Computed values

Task: estimate the r2SCAN with HSE06 band edges result for a Sr contact to InGaP2 (110) (remark: this method failed a lab check: a barrier's change between two contacts on one III–V crystal; this method failed a lab check: a barrier's change between two nitrides or other such compounds on Si or Ge).
Answer: n-type Schottky barrier height 0.654 eV and p-type Schottky barrier height 1.08 eV

Task: estimate the HSE06 + spin-orbit coupling result for the Zn0.625Mg0.375S0.9375Te0.0625/AlGaAs (Al fraction 0.0625) heterojunction on GaAs(110) (remark: this method failed a lab check: barrier for electrons).
Answer: conduction-band edge of Al0.0625Ga0.9375As above that of Zn0.625Mg0.375S0.9375Te0.0625 -0.0728 eV

Q: What does r2SCAN+rVV10 with HSE06 band edges give for SiC (100) [F-43m] on top of SrS (100)?
A: The valence-band edge of SiC above that of SrS is 1.19 eV and the conduction-band edge of SiC above that of SrS is -5.58e-05 eV.

Q: What does r2SCAN+rVV10 give for the X2 oxyorthosilicate-type Y2SiO5 (001)/In (101) interface?
A: The interfacial separation is 2.35 Å.

Task: estimate the r2SCAN result for a Ru contact to AlGaAs2 (001).
Answer: specific interfacial energy 1.42 J/m2

Task: estimate the r2SCAN result for the amorphous ZrO2/Sb3Ni interface (remark: a learned potential made the glass).
Answer: vacuum work function of the separated metal slab 4.44 eV and unrelaxed interfacial separation energy per unit area 0.260 J/m2

Task: estimate the r2SCAN+rVV10 with HSE06 band edges result for InSe (0001) [P63/mmc] on top of MgF2 (101).
Answer: valence-band edge of InSe above that of MgF2 4.61 eV and conduction-band edge of InSe above that of MgF2 -3.90 eV

Task: estimate the r2SCAN+rVV10 result for LaRh (010)/ScAuSn (100).
Answer: shortest nearest-neighbour distance across the interface 2.74 Å and interface dipole potential -1.24 eV